1. gas-phase reaction TaF5(NMe3) → TaF5 + NMe3: ωB97M-V//PBE0-D3(BJ) (remark: not checked against measurements) reaction enthalpy for bond cleavage at 298 K 140.1 kJ mol⁻¹, free energy change ΔG for the reaction at 298 K, 1 bar 94 kJ mol⁻¹, free energy change ΔG for the reaction at 500 K, 1 bar 62 kJ mol⁻¹, free energy change ΔG for the reaction at 700 K, 1 bar 31 kJ mol⁻¹
2. gas-phase reaction SiF3(OMe) → SiF3 + OMe: ωB97M(2)//PBE0-D3(BJ) (remark: not checked against measurements) reaction enthalpy for bond cleavage at 298 K 522.3 kJ mol⁻¹
3. gas-phase reaction Ge(NMe2)2(OH)2 → Ge(NMe2)2(OH) + OH: CCSD(T)//PBE0-D3(BJ) (remark: not checked against measurements) reaction enthalpy for bond cleavage at 298 K 439.9 kJ mol⁻¹
4. gas-phase reaction Ru(acnac)3 → Ru(acnac)2 + acnac, acnac: 4-methylamino-3-penten-2-onato: ωB97M-V//PBE0-D3(BJ) (remark: not checked against measurements) reaction enthalpy for bond cleavage at 298 K 320.9 kJ mol⁻¹, free energy change ΔG for the reaction at 298 K, 1 bar 251 kJ mol⁻¹, free energy change ΔG for the reaction at 500 K, 1 bar 204 kJ mol⁻¹, free energy change ΔG for the reaction at 700 K, 1 bar 157 kJ mol⁻¹
5. gas-phase reaction GeMe(NH2)3 → Ge(NH2)3 + Me: CCSD(T)//PBE0-D3(BJ) reaction enthalpy for bond cleavage at 298 K 331.2 kJ mol⁻¹
6. gas-phase reaction Zn(iBu)Cl → ZnCl + iBu: CCSD(T)//PBE0-D3(BJ) (remark: the same calculation in ωB97M-V missed its lab check) reaction enthalpy for bond cleavage at 298 K 320.3 kJ mol⁻¹
7. the gas-phase reaction ZrCl3(NHEt) → ZrCl3 + NHEt: ωB97M(2)//PBE0-D3(BJ) (remark: not checked against measurements) reaction enthalpy for bond cleavage at 298 K 399.6 kJ mol⁻¹
8. gas-phase reaction ZnMe(NEtMe) → ZnMe + NEtMe: r²SCAN-D4//PBE0-D3(BJ) (remark: not checked against measurements) reaction enthalpy for bond cleavage at 298 K 273.9 kJ mol⁻¹
9. gas-phase reaction AlH2(vinyl) → AlH2 + vinyl: r²SCAN-D4//PBE0-D3(BJ) (remark: not checked against measurements) reaction enthalpy for bond cleavage at 298 K 353.0 kJ mol⁻¹
10. the gas-phase reaction Re(CF3)(CO)5 → Re(CO)5 + CF3: PBE0-D3(BJ) reaction enthalpy for bond cleavage at 298 K 253.5 kJ mol⁻¹, entropy change of the reaction at 298 K and 1 bar 171 J/(mol K)
11. gas-phase reaction Ga(iPrCp)3 → Ga(iPrCp)2 + iPrCp: ωB97M(2)//PBE0-D3(BJ) (remark: not checked against measurements; a species has a lower, rearranged form) reaction enthalpy for bond cleavage at 298 K 267.7 kJ mol⁻¹
12. gas-phase reaction TiCl3I → TiCl3 + I: ωB97M(2)//PBE0-D3(BJ) reaction enthalpy for bond cleavage at 298 K 240.3 kJ mol⁻¹
13. the gas-phase reaction RhCp(CO)(thf) → RhCp(CO) + THF, thf: tetrahydrofuran: r²SCAN-D4//PBE0-D3(BJ) (remark: not checked against measurements; the program warned about an electronic state; a ground state's spin is unsure) reaction enthalpy for bond cleavage at 298 K 97.0 kJ mol⁻¹
14. gas-phase reaction RhCp(CO)(PH3) → RhCp(PH3) + CO: CCSD(T)//PBE0-D3(BJ) (remark: not checked against measurements; a species has a lower, rearranged form) reaction enthalpy for bond cleavage at 298 K 243.2 kJ mol⁻¹
15. gas-phase reaction Ta(OH)4 → Ta(OH)3 + OH: PBE0-D3(BJ) (remark: not checked against measurements) reaction enthalpy for bond cleavage at 298 K 433.0 kJ mol⁻¹, entropy change of the reaction at 298 K and 1 bar 144 J/(mol K)
16. gas-phase reaction Ti(CH2Ph)Cl3 → TiCl3 + CH2Ph: ωB97M-V//PBE0-D3(BJ) (remark: unsure, as CCSD(T) disagrees) reaction enthalpy for bond cleavage at 298 K 162.3 kJ mol⁻¹, free energy change ΔG for the reaction at 298 K, 1 bar 110 kJ mol⁻¹, free energy change ΔG for the reaction at 500 K, 1 bar 71 kJ mol⁻¹, free energy change ΔG for the reaction at 700 K, 1 bar 34 kJ mol⁻¹
17. gas-phase reaction TiCp(NMe2)3 → TiCp(NMe2)2 + NMe2: r²SCAN-D4//PBE0-D3(BJ) (remark: not checked against measurements) reaction enthalpy for bond cleavage at 298 K 270.5 kJ mol⁻¹
18. gas-phase reaction SnMe2(NH2)2 → SnMe2(NH2) + NH2: r²SCAN-D4//PBE0-D3(BJ) (remark: not checked against measurements) reaction enthalpy for bond cleavage at 298 K 289.4 kJ mol⁻¹
19. gas-phase reaction InCpMe2 → InMe2 + Cp: r²SCAN-D4//PBE0-D3(BJ) (remark: not checked against measurements) reaction enthalpy for bond cleavage at 298 K 240.9 kJ mol⁻¹
20. the gas-phase reaction LaEt3 → LaEt2 + Et: ωB97M-V//PBE0-D3(BJ) (remark: not checked against measurements) reaction enthalpy for bond cleavage at 298 K 270.9 kJ mol⁻¹, free energy change ΔG for the reaction at 298 K, 1 bar 215 kJ mol⁻¹, free energy change ΔG for the reaction at 500 K, 1 bar 174 kJ mol⁻¹, free energy change ΔG for the reaction at 700 K, 1 bar 134 kJ mol⁻¹
21. gas-phase reaction BBr3(CO) → BBr3 + CO: PBE0-D3(BJ) (remark: this method missed its lab check) reaction enthalpy for bond cleavage at 298 K 28.2 kJ mol⁻¹, entropy change of the reaction at 298 K and 1 bar 145 J/(mol K)
22. the gas-phase reaction GaMe2Cl → GaMe2 + Cl: PBE0-D3(BJ) (remark: not checked against measurements) reaction enthalpy for bond cleavage at 298 K 453.8 kJ mol⁻¹, entropy change of the reaction at 298 K and 1 bar 132 J/(mol K)
23. gas-phase reaction WBr6 → WBr5 + Br: ωB97M-V//PBE0-D3(BJ) (remark: unsure, as CCSD(T) disagrees; spin-orbit coupling is treated only roughly) reaction enthalpy for bond cleavage at 298 K 88.9 kJ mol⁻¹, free energy change ΔG for the reaction at 298 K, 1 bar 43 kJ mol⁻¹, free energy change ΔG for the reaction at 500 K, 1 bar 11 kJ mol⁻¹, free energy change ΔG for the reaction at 700 K, 1 bar -20 kJ mol⁻¹
24. gas-phase reaction Si(NHEt)(OMe)3 → Si(OMe)3 + NHEt: ωB97M-V//PBE0-D3(BJ) (remark: not checked against measurements) reaction enthalpy for bond cleavage at 298 K 461.9 kJ mol⁻¹, free energy change ΔG for the reaction at 298 K, 1 bar 405 kJ mol⁻¹, free energy change ΔG for the reaction at 500 K, 1 bar 365 kJ mol⁻¹, free energy change ΔG for the reaction at 700 K, 1 bar 326 kJ mol⁻¹
25. gas-phase reaction MoCl(NH2)4 → Mo(NH2)4 + Cl: ωB97M(2)//PBE0-D3(BJ) reaction enthalpy for bond cleavage at 298 K 326.7 kJ mol⁻¹
26. gas-phase reaction WCl5(NEt2) → WCl5 + NEt2: ωB97M-V//PBE0-D3(BJ) (remark: not checked against measurements; unsure, as CCSD(T) disagrees; spin-orbit coupling is treated only roughly) reaction enthalpy for bond cleavage at 298 K 178.2 kJ mol⁻¹, free energy change ΔG for the reaction at 298 K, 1 bar 117 kJ mol⁻¹, free energy change ΔG for the reaction at 500 K, 1 bar 76 kJ mol⁻¹, free energy change ΔG for the reaction at 700 K, 1 bar 37 kJ mol⁻¹
27. gas-phase reaction InHEt2 → InEt2 + H: CCSD(T)//PBE0-D3(BJ) (remark: not checked against measurements) reaction enthalpy for bond cleavage at 298 K 294.7 kJ mol⁻¹
28. gas-phase reaction YCl3 → YCl2 + Cl: CCSD(T)//PBE0-D3(BJ) (remark: not checked against measurements) reaction enthalpy for bond cleavage at 298 K 510.8 kJ mol⁻¹
29. gas-phase reaction MoF2(OH)3 → MoF2(OH)2 + OH: r²SCAN-D4//PBE0-D3(BJ) (remark: not checked against measurements) reaction enthalpy for bond cleavage at 298 K 358.8 kJ mol⁻¹
30. gas-phase reaction ZnH(nPr) → ZnH + nPr: r²SCAN-D4//PBE0-D3(BJ) (remark: the same calculation in ωB97M-V missed its lab check) reaction enthalpy for bond cleavage at 298 K 262.5 kJ mol⁻¹
31. gas-phase reaction AlF3(OH2) → AlF3 + H2O: r²SCAN-D4//PBE0-D3(BJ) (remark: this method missed its lab check) reaction enthalpy for bond cleavage at 298 K 127.4 kJ mol⁻¹
32. gas-phase reaction Pd(acnac)2 → Pd(acnac) + acnac, acnac: 4-methylamino-3-penten-2-onato: r²SCAN-D4//PBE0-D3(BJ) (remark: not checked against measurements) reaction enthalpy for bond cleavage at 298 K 372.9 kJ mol⁻¹